1. SiMe3F adsorbed on hydroxylated monoclinic HfO2(-111), with 2.3 terminal OH and 2.3 bridging OH per nm², undissociated, 0.76 molecules/nm²: r²SCAN+rVV10 (remark: at best metastable, as a reacted form is lower in r2SCAN+rVV10) net Bader charge of the adsorbate 0.02 e, adsorption-induced vacuum level shift -0.66 eV
2. amorphous InGaZnO4 (cooled at 270 K/ps), O atom (bonded to 1 In and 2 Ga; 3.45 Å from the defect) at an O vacancy (charge +2; the missing O was bonded to 2 Ga and 1 Zn; nearest metals Ga at 2.1 Å, Ga at 2.7 Å, Zn at 2.7 Å, Ga at 3.4 Å and Zn at 3.9 Å): r²SCAN (remark: not checked against measurements; a learned potential made the glass; without the cell's charged background, about 0.2 eV higher per unit of positive charge; with the core hole its sign may differ) initial-state oxygen 1s core-electron binding energy minus its mean value in the film without defects -0.02 eV, initial-state O 1s core-level binding energy shift relative to the same atom in the defect-free structure -0.05 eV